Simulation summary

| Compound | Case | Functional | Remark | Length of the new Si-O bond in the product [Å] |
|---|---|---|---|---|
| amorphous SiO2 with 4.1 OH/nm² | reaction O-H* + SiMe3Cl → O-SiMe2Cl* + CH4 (first ligand exchange), 1.45 nm² cell | r²SCAN+rVV10 | one patch of a glass that a learned potential made | 1.63 |